FeCo (110) surface (Pm-3m, #221), 9.9 Å thick
functional: TM
net magnetic moment μ: 2.27 μB per atom

ordered Zr0.75Ti0.25Pd3 (P-3m1, #164)
functional: HSE
atomic volume: 15.6 Å³/atom

Pt2CoW (100) surface (I4/mmm, #139), 3.8 Å thick
functional: PBEsol+DMFT
calculated band gap: 0.00 eV

CrPd2Au (P4/mmm), Pt substituting for Au, 1 in 8
functional: r²SCAN
a-axis length: 3.979 angstrom
unit-cell edge length c: 3.877 angstrom
average distance from the dopant site to its 12 nearest neighbors: 2.763 angstrom
volume change per atom: -0.588 %

ordered W0.75Mo0.25Ge0.25Si1.75 (Imm2, #44), neutral tungsten vacancy defect (next to 2 Ge and 8 Si), 36-atom supercell
functional: WC
electronic density of states near the Fermi level (within about 0.4 eV): 0.137 states/eV per atom

AuV4C2S (P-6m2, #187), neutral sulfur vacancy defect, 32-atom supercell
functional: PBEsol+DMFT
largest screened d-shell local moment in the paramagnetic phase: 0.197 Bohr magnetons
largest instantaneous d-electron local moment: 1.822 Bohr magnetons

Ir3Cr (P63/mmc, #194)
functional: r²SCAN
atomic volume: 13.7 Å³/atom

Si2Te, neutral silicon vacancy defect (next to 4 Si) in a sheet, 24-site supercell, μ_Si at the Si-rich limit
functional: WC
remark: doubtful: it includes the strain energy of another functional's geometry
energy of formation: 1.86 eV

V3S2 (I4/mmm), sheet, 3 layers
functional: HSE06+D3(BJ)
calculated band gap: 0.00 eV

ordered Sn0.75Si0.25O2 (P-4m2, #115)
functional: GGA-PBEsol
average electron effective mass: 0.36 m_e

HfGeN2O (Cm, #8), sulfur at the nitrogen position (next to 2 Ge and 1 Hf), substitution level 1/14
functional: rev-vdW-DF2
remark: doubtful: it includes the strain energy of another functional's geometry
energy of substitution: 0.57 eV

Ag2AuPt (010) surface (C2/m, #12), 5.6 Å thick
functional: HSE
remark: doubtful: it includes the strain energy of another functional's geometry
surface energy: 1.16 J/m2

ordered CdS0.6Se0.4 (010) surface (Imm2, #44), 10.5 Å thick
functional: HISS
conduction band minimum below the vacuum level: 4.02 eV

GaTi4C2As (11-20) surface (P-6m2, #187), 4.6 Å thick
functional: GGA-PBEsol
electron work function: 3.88 eV

ordered Mg0.5Hg0.25Zn0.25Se (Cm, #8)
functional: GGA-PBEsol
atomic volume: 25.9 Å³/atom

ScIrGa (Pnma), Pb substituting for Ga, 1 in 8
functional: GGA-PBEsol
energy of substitution: 1.59 eV

AgCo4Hf (F-43m, #216), aluminum at the cobalt position, substitution level 1/16
functional: HSE
electronic density of states near the Fermi level (within about 0.4 eV): 0.336 states/eV per atom
spin polarisation near the Fermi level: 3.93 %
total magnetization of the cell: 25.84 Bohr magnetons
highest spin magnetic moment among all atomic sites: 2.073 Bohr magnetons

D019 SnTi3, iridium at the tin position, substitution level 1/6
functional: GGA-PBEsol
energy of substitution: 0.26 eV

SrCaCo4B4 (F222)
functional: MACE-MPA-0 (machine-learned potential)
formation energy from the elements: -0.26 eV atom⁻¹

Si6Ge5Sn (Pm, #6)
functional: r²SCAN
calculated widest band gap in the vicinity of the Fermi level: 0.532 eV
calculated energy gap between occupied and unoccupied states: 0.532 eV

Pt3Sb2 (Ibam, #72)
functional: HSE
electronic density of states near the Fermi level (within about 0.2 eV): 0.250 states/eV per atom

Rh7ScCa2P3 (I-4m2, #119), lanthanum at the calcium position, substitution level 1/4
functional: GGA-PBEsol
energy of substitution: -0.81 eV

AlCuSeTe (010) surface (Cc, #9), 12.2 Å thick
functional: mTASK
calculated smallest valence-to-conduction band gap at the same k-point: 2.179 eV

Y4N2Te3 (C2/m), (010) surface, 8.1 Å film
functional: HSE
calculated smallest valence-to-conduction band gap at the same k-point: 1.985 eV

Al16Ru7Ti6 (Fm-3m, #225)
functional: MGGAC
electronic density of states near the Fermi level (within about 0.4 eV): 0.683 states/eV per atom

SnSrS2 (Cm, #8), barium at the strontium position, 25% Ba doping
functional: HSE
calculated widest band gap in the vicinity of the Fermi level: 1.058 eV
calculated energy gap between occupied and unoccupied states: 1.058 eV

wurtzstannite ZnCu2GeS4, cadmium at the copper position, substitution level 1/8
functional: SOGGA
energy of substitution: 0.85 eV

InPd2Y2 (100) surface (P4/mbm, #127), 3.8 Å thick
functional: r²SCAN
average distance from each atom to its closest neighbor: 2.752 angstrom
film thickness measured between the outermost atomic centers: 2.318 angstrom
shortest interatomic distance: 2.730 angstrom

Bi2CaF8, film with its surfaces parallel to the (100) planes, roughly 8 angstroms thick, using the ordered phase's crystallographic axes, outermost fluorine atoms replaced by bromine
functional: GGA-PBEsol
average distance from each atom to its closest neighbor: 2.399 angstrom
thickness excluding van der Waals radii: 9.900 angstrom
nearest-neighbour distance from a substitution site to the rest of the slab: 2.715 angstrom

Sn3InSe4 (P4/mmm, #123), neutral antisite tin on the selenium sublattice (next to 1 In and 5 Sn), 32-atom supercell
functional: r2SCAN+SOC
electronic density of states near the Fermi level (within about 0.4 eV): 0.267 states/eV per atom

ordered In0.5Ga0.5LuO3 (C2/m, #12)
functional: r²SCAN
average electron effective mass: 0.31 m_e

Th3N4 (R-3m, #166), lanthanum at the thorium position (4-fold site), substitution level 1/21
functional: PET-OMat-S (machine-learned potential)
energy of substitution: 1.57 eV